Q: What does HSE06@PBE give for a (11-20) slab of Ga2AlSb3 (space group P3m1) (8.8 Å film)?
A: The ionization energy is 4.95 eV.

Task: estimate the DFT-PBEsol result for a (010) slab of zeta-Fe2N-type W2C (6.0 Å film).
Answer: N(E) within ~0.2 eV of E_F 0.648 states/eV per atom

Task: estimate the DFT-PBEsol result for MgCd2Zn3O6 (space group Cm).
Answer: E_form -1.48 eV atom⁻¹

Q: What does DFT-PBEsol give for a neutral silicon-site vacancy (V_Si) (site 1 of 5) in Ti8Si7Ge (space group P2/m) (32-atom cell, from the pure elements)?
A: The E_form is 2.32 eV.

Q: What does MS2 give for TaSi3C4 (space group Cm)?
A: The N(E) within ~0.4 eV of E_F is 0.284 states/eV per atom.

Task: estimate the PBE0@PBE result for a (11-20) slab of InBPSb (space group P3m1) (3.9 Å film).
Answer: theoretical energy band gap 2.12 eV

Q: What does DFT-PBE give for a (001) slab of SnF2 (space group P4_12_12) (19.3 Å film)?
A: The ionization energy is 5.95 eV.

Q: What does DFT (LDA) give for AgSbBr4 (space group P2/m)?
A: The theoretical energy band gap is 1.22 eV.

Q: What does PET-OMAD-S (machine-learned potential) give for a neutral silicon-site vacancy (V_Si) in fluorite-type CoSi2 (24-atom cell, Si-rich)?
A: The E_form is 2.78 eV.

Task: estimate the DFT-PBE result for a neutral Te-on-Sb antisite (site 2 of 2) in GeSb2SeTe3 (space group R3m) (28-atom cell, from the pure elements).
Answer: E_form 0.09 eV

Task: estimate the PET-MAD-S 1.6 (machine-learned potential) result for Th3Rh3AlGa2 (space group Amm2).
Answer: v_t (polycrystal) 1.919 km/s and Debye temperature from elastic constants 234.9 K

Q: What does DFT-PBE give for a neutral titanium-site vacancy (V_Ti) in HfTiSi4 (space group Amm2) (30-atom cell)?
A: The N(E) within ~0.4 eV of E_F is 0.244 states/eV per atom.